Computed values

NH3 on m-HfO2(-111) bearing 2.3 singly coordinated OH, 2.3 bridging OH and 2.3 molecular H2O per nm², coverage 0.76 per nm², intact by HSE06-D3//r²SCAN+rVV10 (remark: not checked against measurements) => adsorption energy (negative if bound) -1.15 eV
the 180° domain wall on (31-40) in wurtzite ZnO, an IDB* with a kink every 3½ cells, whose step moves those kinks, at +1% biaxial strain across the polar axis by r²SCAN+rVV10 (remark: not checked against measurements) => wall energy 189.2 mJ/m², barrier for the whole wall to move one step 55.7 mJ/m², field that removes the barrier for the whole wall to move at 0 K 15 MV/cm, change in polarization across the wall 161.4 μC/cm²
Al diffusion along the coincidence interface of Cu(111) with N-terminated WC-type TaN(0001), matched at 4:3 surface cells, rotated by 30°, TaN strained by -0.6% and -0.6% by RPBE (remark: the same calculation in r2SCAN missed its lab check; an idealized interface) => segregation energy from its most stable site in bulk Cu (negative if bound) -0.57 eV
Sb-doped SiGe (F-43m, 6.25% of Si sites substituted, 1.5×10²¹ cm⁻³), ordered alloy, periodic array of neutral dopants, at the undoped r2SCAN lattice, no spin-orbit coupling by TASK on r²SCAN geometries (remark: not checked against measurements) => energy of the conduction valley at L relative to the band edge (undoped host) 0.541 eV, change on doping in the energy of the conduction valley at L relative to the band edge 0.008 eV
the gas-phase dissociative ionization e⁻ + Ni(CO)2(PH3) → Ni(CO)(PH3) + CO⁺ + 2 e⁻ by PBE0-D3(BJ)//ωB97X-D3(BJ) (remark: not checked against measurements) => thermochemical threshold energy at 0 K 15.55 eV
H-terminated Si(100)-(2×1) (one H per dimer atom), C atom (in C3H8N; bonded to 3 H and N) of the adsorbed product of the step Si-H* + Hf(NEtMe)4 → Si-NEtMe* + HfH(NEtMe)3, coverage 0.85 per nm² by r²SCAN on r²SCAN+rVV10 geometries (remark: the product may have lower forms) => Bader charge of C (ground state) 0.37 e, Bader charge of C (with the core hole, counting its charge) -0.77 e, adsorbate's gain of Bader electrons with the core hole (which overstates the charge transfer) 0.18
organosilicate glass (SiCOH) with CH3/Si = 1 (Si22C22O33H66 model), one triplet O2 molecule, at one cell's lowest site, centred 2.17 Å from the nearest atom of the undisturbed glass, closest contact O to H 2.57 Å by rev-vdW-DF2 on r²SCAN+rVV10 geometries (remark: not checked against measurements; the glass is a bond-switching model; the search can miss sites where the gas takes an electron or reacts) => solution energy (from the free gas, negative if bound) -0.18 eV
interstitial N at the coincidence interface of B20 CoSi(001) with bcc Ta(110), one solute atom per 1.15 nm², matched at 6:15 surface cells, rotated by 1°, Ta strained by 2.7% and -3.2% by DFT-PBEsol (remark: the same calculation in r2SCAN missed its lab check; an idealized interface, with no sites tried inside the Ta; the interface was relaxed in a higher electronic state; the conductor would break within itself first) => Rice-Wang change in the work of separation per solute atom (negative if embrittling) (solute on the Ta fracture surface) -0.84 eV
amorphous 3:1:1 indium-gallium-zinc oxide, O atom (bonded to 1 In and 2 Zn at 1.89 to 2.02 Å), defect-free, quenched sample 3 by DFT-r2SCAN (remark: such values missed their lab check; a learned potential made the glass) => quadrupole coupling C_Q of ¹⁷O 5.00 MHz, field-gradient asymmetry η 0.78
gas-phase reaction SiCl(CH3)3 + Si(NH2)(OSiH3)3 → Si(CH3)3(NH2) + SiCl(OSiH3)3, second reactant: a molecular model of an amino group on oxide; surface modeled: silicon oxynitride by ωB97X-D3(BJ) => transition-state entropy at 298 K and 1 bar (relative to the separated reactants, singlet path, step 2 of 2) -232.8 J/(mol K), zero-point contribution to the transition-state enthalpy (relative to the separated reactants, singlet path, step 2 of 2) 14.2 kJ/mol
single Pd adatom on monolayer h-BN, unreacted with the surface by rev-vdW-DF2 (remark: the same calculation in r2SCAN+rVV10 missed its lab check) => binding energy against the free atom (positive if bound) 1.13 eV
beta-MoB [Cmcm], (110) top surface, current in that plane and perpendicular to [001], single crystal with fully diffuse surfaces by r²SCAN + a Boltzmann size-effect model (remark: not checked against measurements; its bulk resistivity comes from a calculation that missed its lab check) => thin-film resistivity at 295 K (5 nm thick) 20.5 μΩ cm, thin-film resistivity at 295 K (10 nm thick) 16.6 μΩ cm, thin-film resistivity at 295 K (20 nm thick) 14.6 μΩ cm
gaseous Ti(NH2)3(NMe2) by PBE0-D3(BJ) => dipole moment 0.41 D, HOMO energy -6.33 eV, calculated HOMO-LUMO gap 5.83 eV, zero-point energy 408.9 kJ/mol, standard entropy at 298 K 455 J/(mol K), harmonic wavenumber of the strongest infrared band 713 cm-1
β-Si3N4(0001) surface with 6.0 F atoms and 6.0 NH groups per nm², etch step (*N)2SiF2 + HF(g) → (*N)SiF3 + *NH (HF breaking the Si-N back bond; once the site has reacted with 1 HF; the site also has a dative bond to *NH2), 1.50 nm² cell by HSE06-D3(BJ)//r²SCAN+rVV10 with a CCSD(T) cluster correction (remark: r2SCAN+rVV10 missed its lab check on barriers) => transition-state energy (relative to the separated reactants) 0.83 eV
bare Ru(0001), inhibitor layer of thiophene (bound by thiophene → C4H4S*), 1.57 nm² cell by RPBE//r²SCAN+rVV10 (remark: r2SCAN+rVV10 missed its lab check on layers' densities and losses) => reaction energy per added molecule (from 0 to 0.6 per nm²) -2.17 eV, reaction energy per added molecule (from 0.6 to 1.3 per nm²) -1.92 eV, reaction energy per added molecule (from 1.3 to 1.9 per nm²) -1.83 eV
Co(CO)3(NO) adsorbed on fluorinated α-Al2O3(0001), with 15.3 bridging F per nm², coverage 0.73 per nm², intact by HSE06-D3//r²SCAN+rVV10 (remark: not checked against measurements) => adsorption energy (negative if bound) -0.46 eV
Ge [Fd-3m, no. 227], Li on an interstitial site at the Shockley partial with a 30° angle between Burgers vector and dislocation line, Burgers vector 1/6⟨112⟩, line along ⟨110⟩, glide plane (111), core structure: glide set, with its core atoms paired along the line, one defect per 16.1 Å of line by dielectric-dependent r²SCAN hybrid on r²SCAN geometries (remark: the same calculation in r2SCAN missed its lab check in Si; an electronic state is unsure) => binding energy to the dislocation (positive if they attract, charge +1) 0.37 eV
amorphous Al2O3 capacitor with TiN(001) electrodes, Al atom (bonded to 4 O at 1.74 to 1.78 Å; 4.9 Å into the amorphous Al2O3 from the electrode's outer plane) in a stack by PBEsol ΔSCF on r²SCAN geometries (remark: atoms' shifts narrowly missed their lab check; one small model of the interface; the stack has a lower, rebuilt form; the shift's zero is unsure by a few tenths of an eV; the frozen core made Al's shifts 12% off in test molecules) => core-level Al 2p binding-energy shift (relative to the mean line 3 to 5.5 Å from the metal in the amorphous Al2O3) -0.42 eV, initial-state part of the Al 2p shift (relative to the mean line 3 to 5.5 Å from the metal in the amorphous Al2O3) -0.50 eV, final-state (screening) part of the Al 2p shift (relative to the mean line 3 to 5.5 Å from the metal in the amorphous Al2O3) 0.08 eV
the reaction (CH3)3CNH2* → (CH3)3CNH* + H* on Mo(111) by harmonic transition-state theory on RPBE//rev-vdW-DF2 => log10 of the forward rate constant in s⁻¹ (200 °C) 2.4, log10 of the forward rate constant in s⁻¹ (300 °C) 4.1, log10 of the forward rate constant in s⁻¹ (400 °C) 5.4, log10 of the backward rate constant in s⁻¹ (300 °C, per site at unit coverages) 0.3, log10 of the reaction probability per collision from the gas (300 °C) -8.0
substitutional B on one Al site 5.8 Å below the Al-terminated RuAl(100) surface by BEEF-vdW on rescaled rev-vdW-DF2 geometries (remark: the same calculation in rev-vdW-DF2 missed its lab check on pure metals) => substitution energy (B taken from gaseous BH3 minus 3/2 H2, Al returned to solid Al) 1.29 eV
gaseous GaCl3(SMe2), name: trichloro(dimethyl sulfide)gallium by binary-encounter-Bethe (BEB) theory on Hartree-Fock orbitals with an ωB97M-V threshold (remark: not checked against measurements) => total electron-impact ionization cross section at 100 eV 19.6 Å², total electron-impact ionization cross section at 200 eV 15.5 Å², total electron-impact ionization cross section at 500 eV 9.14 Å², total electron-impact ionization cross section at 1000 eV 5.59 Å²
InGaZnO4 in a low-density amorphous state at 5.53 g/cm³, O atom (bonded to 3 In and 1 Zn at 1.98 to 2.25 Å), defect-free, quenched sample 5 by LAK on r²SCAN geometries (remark: such values missed their lab check; a learned potential made the glass) => quadrupole coupling C_Q of ¹⁷O 1.47 MHz
a-In-Ga-O (cation ratio In:Ga = 2:1), H atom (of a hydroxyl; nearest O at 0.973 and 2.25 Å; its O has Ga at 1.91 Å (which has 5 O), In at 2.32 Å (6 O)) at interstitial H (charge +1; as a hydroxyl; nearest metals Ga at 2.4 Å, In at 2.7 Å, Ga at 2.8 Å, Ga at 3.0 Å and In at 3.2 Å) by LAK on r²SCAN geometries (remark: such values missed their lab check, which had only other elements; a learned potential made the glass) => quadrupole coupling C_Q of ²H 0.274 MHz, field-gradient asymmetry η 0.09
amorphous SiO2 with 4.1 OH per 100 Å² of surface, reaction O-[C4H12NSi]* + MoF6 → O-MoF5* + [C4H12NSi]F at a full inhibitor layer of bis(dimethylamino)dimethylsilane (bound by SiMe2(NMe2)2 + H* → SiC4H12N* + C2H7N; 2.1 per nm²), 1.45 nm² cell by HSE06-D3(BJ)//r²SCAN+rVV10 (remark: not checked against measurements; one patch of a glass that a learned potential made; the slab has a lower form) => reaction energy (from the separated reactants to the adsorbed products) 0.31 eV
OH-terminated a-MoO3 (4.1 OH/nm²) as a model for molybdenum native oxide, reaction [C2H5O]* + Hf(NMe2)4 → NMe2* + [C2H5O]Hf(NMe2)3 (Hf(NMe2)4 = tetrakis(dimethylamido)hafnium) at a full inhibitor layer of ethanol (bound by EtOH + OH* → C2H5O* + H2O; 3.4 per nm²), 1.46 nm² cell, gas at 10 Pa by transition-state theory on r²SCAN+rVV10 (remark: not checked against measurements; from a constrained structure, not a true saddle; one patch of a glass that a learned potential made; with estimated vibrations) => Arrhenius activation energy of the reaction from the adsorbed state (250 °C) 0.39 eV, log10 of the prefactor of the reaction from the adsorbed state in s⁻¹ (250 °C) 13.1, log10 of the rate constant of the reaction from the adsorbed state in s⁻¹ (250 °C) 9.3, log10 of the reverse rate constant in s⁻¹ (250 °C) 6.7, log10 of the reaction probability per collision (250 °C) 0.0
removal of one chlorine atom from an isolated TiCl3(OSiH3) molecule to leave TiCl2(OSiH3) by B2GP-PLYP-D3(BJ)//ωB97X-D3(BJ) (remark: not checked against measurements) => bond dissociation energy at 0 K 4.11 eV
Ni(CO)4 adsorbed on the NiSi (010) facet terminated by nickel and silicon (b axis shortest, c axis longest) by optB88-vdW//rev-vdW-DF2 (remark: the same calculation in rev-vdW-DF2 missed its lab check) => adsorption energy (negative if bound) -1.48 eV, formation energy (against Ni(s), CH4(g), H2O(g) and H2(g)) 6.29 eV
phosphorus substituted for one titanium atom lying 1.3 Å beneath the aluminum-terminated (110) surface of gamma TiAl, indices of the four-atom cell by r²SCAN+rVV10 on rescaled rev-vdW-DF2 geometries (remark: the same calculation in rev-vdW-DF2 missed its lab check on pure metals; the slab may have a lower magnetic state) => substitution energy (P taken from gaseous PH3 minus 3/2 H2, Ti returned to solid Ti) -0.46 eV, segregation energy (from the like site 4.2 Å deep, negative if this site is favored) -0.18 eV
an O vacancy near the interface of HfO2/SiO2 on Si(001), 0.1 Å into the amorphous SiO2 from interface 1, the upper (001) face of Si against SiO2, at a site bonded to 2 Si, Fermi level at the VBM of Si, against O2 molecules by DFT-HSE06 (remark: one site in one model; not checked against measurements) => formation energy (charge 0) 4.45 eV, formation energy (charge -1) 7.58 eV, formation energy (charge -2) 9.08 eV
N/GaN(0001) (top Ga atoms 3/4 OH, 1/4 H2O), coverage 0.95 per nm² by HSE06-D3//r²SCAN+rVV10 (remark: not checked against measurements; the slab has an unscreened polarization field; the surface is metastable, as it has a lower form; at best metastable, as a reacted form is lower in r2SCAN+rVV10; a bond of the surface opens) => adsorption energy (negative if bound) -1.07 eV, adsorption energy (against half a free N2 molecule) 3.83 eV
θ-TaN by PBEsol + Boltzmann transport (remark: the same calculation in r2SCAN missed its lab check) => phonon-limited resistivity at 673 K (along a) 61.4 μΩ cm, phonon-limited resistivity at 673 K (along c) 99.8 μΩ cm, phonon-limited resistivity at 673 K (averaged over directions) 70.4 μΩ cm
unsupported 8-cation-layer (110) slab cleaved from ferroelectric o-Hf0.5Zr0.5O2 (Pca21), polar axis c, Hf and Zr in alternate planes, with 3 HCl taken up on each face per 37 Å² cell by r²SCAN+rVV10 (remark: not checked against measurements) => mean cation Bader charge in cation layer 1 (counted from the surface, mean of both faces) 2.63 e, mean cation Bader charge in cation layer 2 (counted from the surface, mean of both faces) 2.65 e, mean cation Bader charge in cation layer 3 (counted from the surface, mean of both faces) 2.67 e, mean cation Bader charge in cation layer 4 (counted from the surface, mean of both faces) 2.67 e